Simulation summary

B2GP-PLYP-D3(BJ)//ωB97X-D3(BJ) predicts that the gas-phase dissociative ionization e⁻ + GeH3(OiPr) → GeH3⁺ + OiPr + 2 e⁻ (remark: not checked against measurements) has a thermodynamic threshold (T = 0 K) of 11.73 eV. PBE0-D3(BJ)//ωB97X-D3(BJ) gives the gas-phase dissociative electron attachment e⁻ + tBuCHO → tBu⁻ + HCO (parent molecule: 2,2-dimethylpropanal) (remark: not checked against measurements) a thermodynamic threshold (T = 0 K) of 3.50 eV. r2SCAN-D4//ωB97X-D3(BJ) gives the gas-phase dissociative ionization e⁻ + GeMe3(NC4H8) → GeMe2(NC4H8) + CH3⁺ + 2 e⁻ (ligand: pyrrolidino) (remark: not checked against measurements) a thermodynamic threshold (T = 0 K) of 13.14 eV. PBE0-D3(BJ)//ωB97X-D3(BJ) predicts that the gas-phase dissociative ionization e⁻ + B(OMe)2 → B(OMe) + OCH3⁺ (rearranged) + 2 e⁻ (remark: not checked against measurements) has a thermodynamic threshold (T = 0 K) of 11.09 eV. ωB97M-V//ωB97X-D3(BJ) predicts that the gas-phase dissociative ionization e⁻ + ZnMe(iBu) → ZnMe + iBu⁺ (rearranged) + 2 e⁻ (remark: not checked against measurements) has a thermodynamic threshold (T = 0 K) of 9.35 eV. r2SCAN-D4//ωB97X-D3(BJ) gives the gas-phase dissociative ionization e⁻ + GeMe3(OSiMe3) → GeMe3 + OSiMe3⁺ (rearranged) + 2 e⁻ (remark: not checked against measurements) a thermodynamic threshold (T = 0 K) of 10.68 eV. ωB97M-V//ωB97X-D3(BJ) gives H⁺ fragment ion production via e⁻ + CH2SiH3 → SiH2CH2 + H⁺ + 2e⁻ in the gas phase (parent molecule: silylmethyl radical) (remark: not checked against measurements) a thermodynamic threshold (T = 0 K) of 15.83 eV. CCSD(T)//ωB97X-D3(BJ) predicts that dissociative electron ionisation of isolated ReO2(OH) (products: ReO2, OH⁺, 2 e⁻) (remark: not checked against measurements; some of this molecule's thresholds have a large triples correction) has a thermodynamic threshold (T = 0 K) of 18.15 eV. PBE0-D3(BJ)//ωB97X-D3(BJ) predicts that the gas-phase dissociative electron attachment e⁻ + MnMe2 → MnMe + CH3⁻ (remark: not checked against measurements; a ground state's spin is unsure) has a thermodynamic threshold (T = 0 K) of 2.76 eV. CCSD(T)//ωB97X-D3(BJ) gives the gas-phase dissociative ionization e⁻ + Nb(O)Me2 → Nb(O)Me⁺ + CH3 + 2 e⁻ (remark: not checked against measurements; some of this molecule's thresholds have a large triples correction) a thermodynamic threshold (T = 0 K) of 10.31 eV. CCSD(T)//ωB97X-D3(BJ) predicts that electron-impact ion-pair formation from gas-phase BH2(OH) giving BH(OH)⁺ and H⁻ (remark: not checked against measurements) has a thermodynamic threshold (T = 0 K) of 10.66 eV. PBE0-D3(BJ)//ωB97X-D3(BJ) gives electron-impact ion-pair formation from gas-phase NiCl2(OH2) giving NiCl(OH2)⁺ and Cl⁻ (remark: not checked against measurements) a thermodynamic threshold (T = 0 K) of 7.83 eV. ωB97M-V//ωB97X-D3(BJ) gives the gas-phase dissociative electron attachment e⁻ + MoCl3(OMe) → MoCl2(OMe)⁻ + Cl (remark: not checked against measurements) a thermodynamic threshold (T = 0 K) of 1.60 eV. r2SCAN-D4//ωB97X-D3(BJ) gives neutral loss of SiH3 on electron ionization of gaseous Si(SiH3)3 (products: Si(SiH3)2⁺ + SiH3 + 2 e⁻) (remark: not checked against measurements) a thermodynamic threshold (T = 0 K) of 10.51 eV. B2GP-PLYP-D3(BJ)//ωB97X-D3(BJ) predicts that the gas-phase electron-impact dissociative ionization e + GaH2(AsH3) → GaH(AsH3)⁺ + H + 2e (remark: not checked against measurements) has a thermodynamic threshold (T = 0 K) of 9.11 eV. CCSD(T)//ωB97X-D3(BJ) predicts that the gas-phase ion-pair formation e⁻ + Ag(CO) → Ag⁻ + CO⁺ + e⁻ (remark: not checked against measurements) has a thermodynamic threshold (T = 0 K) of 12.73 eV. CCSD(T)//ωB97X-D3(BJ) gives electron-impact ion-pair formation from gas-phase ZnFCl giving ZnF⁺ and Cl⁻ (remark: not checked against measurements) a thermodynamic threshold (T = 0 K) of 10.26 eV. ωB97M-V//ωB97X-D3(BJ) gives dissociative electron attachment to gas-phase SeH(CF3) yielding H⁻ and Se(CF3) (remark: not checked against measurements) a thermodynamic threshold (T = 0 K) of 2.49 eV. PBE0-D3(BJ)//ωB97X-D3(BJ) predicts that SnH3⁻ formation by electron attachment to gas-phase SnH3Cl with loss of a neutral chlorine atom (remark: not checked against measurements) has a thermodynamic threshold (T = 0 K) of 2.09 eV. PBE0-D3(BJ)//ωB97X-D3(BJ) gives dissociative electron attachment to gas-phase BCl(NH2)2 yielding Cl⁻ and B(NH2)2 (remark: not checked against measurements) a thermodynamic threshold (T = 0 K) of 1.70 eV. CCSD(T)//ωB97X-D3(BJ) gives the gas-phase dissociative electron attachment e⁻ + GaH2Ph → GaH2⁻ + Ph (remark: not checked against measurements) a thermodynamic threshold (T = 0 K) of 2.60 eV. CCSD(T)//ωB97X-D3(BJ) predicts that the process e⁻ + Ir(SiH3)(CO)3 → Ir(CO)3 + SiH3⁻ (dissociative attachment, gas phase) (remark: not checked against measurements) has a thermodynamic threshold (T = 0 K) of 1.82 eV. B2GP-PLYP-D3(BJ)//ωB97X-D3(BJ) predicts that the gas-phase dissociative electron attachment e⁻ + Pd(allyl)F → PdF + allyl⁻ (remark: not checked against measurements) has a thermodynamic threshold (T = 0 K) of 2.61 eV. CCSD(T)//ωB97X-D3(BJ) predicts that the gas-phase dissociative electron attachment e⁻ + HfCl(OMe) → Hf(OMe) + Cl⁻ (remark: not checked against measurements; the spin-orbit correction may lower a closed shell slightly too much) has a thermodynamic threshold (T = 0 K) of 1.71 eV.